Calculated properties

Compound & System & Theory & Remark & Adsorption energy for molecular (undissociated) adsorption, negative if favourable [eV] \\
\hline
amorphous HfO2 with 6.7 OH per 100 Å² of surface & H2O adsorbed on a full inhibitor layer of 1-hexyne (bound by BuCCH + OH* → C6H9* + H2O; 5.0 per nm²), surface cell area 1.19 nm² & r2SCAN+rVV10 & this method missed its lab check on layers' densities and losses; one patch of a glass that a learned potential made; the reference surface relaxed to a lower form & -0.91 \\
hydroxylated monoclinic ZrO2(-111), with 4.5 bridging OH per nm² & tricarbonyl(cycloheptatriene)molybdenum adsorbed, 1.33 nm² cell & HSE06-D3(BJ)//r2SCAN+rVV10 & not checked against measurements; a lower, reacted state exists; includes a rearrangement of the surface & -1.22 \\
H/Ge(100)-(2×1) at one H per dimer atom & HfCl4 adsorbed, surface cell area 1.28 nm² & optB88-vdW//r2SCAN+rVV10 & not checked against measurements & -0.63 \\
methylated amorphous SiO2 (a model of SiOCH), with 2.8 Si-CH3 and 1.4 OH per nm², carrying the product of O-H* + MoCp2H2 → O-MoH2(C5H5)* + CpH & H2 adsorbed, 1.45 nm² cell & rev-vdW-DF2//r2SCAN+rVV10 & not checked against measurements; one patch of a glass that a learned potential made; the slab may have a lower form & -0.23 \\
bare tungsten(110) & tetrakis(dimethylamido)hafnium adsorbed on a full inhibitor layer of imidazole (bound by imidazole → C3H3N2* + ½ H2; 6.1 per nm²), less one molecule per cell,, surface cell area 1.48 nm² & optB88-vdW//r2SCAN+rVV10 & not checked against measurements; the inhibitors move aside, over an unknown barrier & -1.28 \\
c(2×2)-Cl phase on Cu(100), half a monolayer in the fourfold hollow sites & HfCl4 adsorbed, surface cell area 1.01 nm² & RPBE//r2SCAN+rVV10 & not checked against measurements & 0.33 \\
bare ruthenium(0001) & bis(ethylcyclopentadienyl)ruthenium adsorbed on a full inhibitor layer of hexanethiol (bound by HexSH → C6H13S* + ½ H2; 5.7 per nm²), less one molecule per cell,, surface cell area 1.57 nm² & r2SCAN+rVV10 & not checked against measurements & -0.65 \\
disordered RuO2 layer on Ru(0001), with 3.8 OH per nm² (a model of ruthenium's native oxide), carrying the product of O-H* + RuO4 → O-RuO3(OH)* & H2 adsorbed, surface cell area 1.57 nm² & r2SCAN+rVV10 & not checked against measurements; one patch of a glass that a learned potential made; the reference surface relaxed to a lower form & -0.14 \\
bare C54 TiSi2(001) surface & MoCl5 adsorbed on a full inhibitor layer of bis(dimethylamino)dimethylsilane (bound by SiMe2(NMe2)2 → SiC4H12N* + C2H6N*; 1.3 per nm²), surface cell area 1.57 nm² & rev-vdW-DF2//r2SCAN+rVV10 & not checked against measurements; includes a rearrangement of the surface; the inhibitors move aside, over an unknown barrier; the slab has a lower form & -5.45 \\
β-phase Si3N4 (0001) facet with areal densities [Si-H] = 6.0 nm⁻² and [NH] = 6.0 nm⁻² & tetrakis(dimethylamido)hafnium adsorbed, surface cell area 1.50 nm² & HSE06-D3(BJ)//r2SCAN+rVV10 & not checked against measurements & -0.99 \\
amorphous WO3 with 4.1 OH per nm² (a model of tungsten's native oxide), carrying the product of O-H* + RuCp2 → O-Ru(C5H5)* + CpH & H2 adsorbed, surface cell area 1.46 nm² & HSE06-D3(BJ)//r2SCAN+rVV10 & not checked against measurements; one patch of a glass that a learned potential made; the precursor's own reaction is doubtful & -0.10 \\
hydroxylated rutile SnO2(110) carrying 4.7 terminal OH per nm² and 4.7 bridging OH per nm² & MoCl5 adsorbed on a full inhibitor layer of (dimethylamino)trimethylsilane (bound by SiMe3(NMe2) + H* → SiC3H9* + C2H7N; 2.3 per nm²), less one molecule per cell,, surface cell area 1.29 nm² & rev-vdW-DF2//r2SCAN+rVV10 & not checked against measurements; sensitive to the slab's thickness & -1.13 \\
bare (100) face of TiN & (ethylcyclopentadienyl)(pyrrolyl)ruthenium adsorbed on a full inhibitor layer of acetic acid (bound by AcOH → C2H3O2* + ½ H2; 5.6 per nm²), surface cell area 1.78 nm² & rev-vdW-DF2//r2SCAN+rVV10 & not checked against measurements; its electronic state is in doubt & -0.46 \\
bare TaN(100), cubic phase, distorted & (cyclopentadienyl)tris(dimethylamido)hafnium adsorbed, surface cell area 1.54 nm² & RPBE//r2SCAN+rVV10 & not checked against measurements; a structure isn't fully relaxed; includes a rearrangement of the surface; its electronic state is in doubt; the ideal slab's distortion is peculiar to this cell & 0.36 \\
Cu2O(100) with 5.6 bridging OH per nm² (a model of copper's native oxide), carrying the product of O-H* + Ru(acac)2(CO)2 → O-Ru(acac)(CO)2* + Hacac & H2 adsorbed, 1.43 nm² cell & HSE06-D3(BJ)//r2SCAN+rVV10 & not checked against measurements; the precursor's own reaction is doubtful; the reference surface relaxed to a lower form & -0.96 \\
bare platinum(111) & H2 adsorbed on a full inhibitor layer of 3-hexyne (bound by hexyne → C6H9* + ½ H2; 3.0 per nm²), surface cell area 1.67 nm² & r2SCAN+rVV10 & this method missed its lab check on layers' densities and losses & -0.07 \\
bare Mo(110) & triisobutylaluminium adsorbed on a full inhibitor layer of butanethiol (bound by BuSH → C4H9S* + ½ H2; 5.9 per nm²), less one molecule per cell,, 1.54 nm² cell & optB88-vdW//r2SCAN+rVV10 & not checked against measurements & -0.99 \\
(0001)-oriented wurtzite ZnO with a hydroxyl-terminated surface carrying 5.6 bridged OH groups/nm² & MoCl5 adsorbed, surface cell area 1.08 nm² & rev-vdW-DF2//r2SCAN+rVV10 & not checked against measurements; includes a rearrangement of the surface; the polar slab has an unscreened field & -4.34 \\
bare rhodium(111) & MoCl5 adsorbed on a full inhibitor layer of butanethiol (bound by BuSH → C4H9S* + ½ H2; 7.0 per nm²), surface cell area 0.99 nm² & optB88-vdW//r2SCAN+rVV10 & not checked against measurements; its electronic state is in doubt; r2SCAN+rVV10's magnetism here may be an artefact; the adsorbed precursor is ionized, so this holds only at about one per cell & -1.10 \\
amorphous Al2O3 with 7.2 OH per 100 Å² of surface & MoCl5 adsorbed on a full inhibitor layer of benzoic acid (bound by PhCOOH + OH* → C7H5O2* + H2O; 4.5 per nm²), less one molecule per cell,, surface cell area 1.11 nm² & rev-vdW-DF2//r2SCAN+rVV10 & not checked against measurements; one patch of a glass that a learned potential made; the slab has a lower form & -0.69 \\
amorphous InGaZnO4 with 6.9 OH per nm² & tetrakis(tert-butoxo)hafnium adsorbed, 2.33 nm² cell & r2SCAN+rVV10 & not checked against measurements; includes a rearrangement of the surface; one patch of a glass that a learned potential made; the adsorbed molecule has a nearly broken bond; the slab has a lower form & -2.77 \\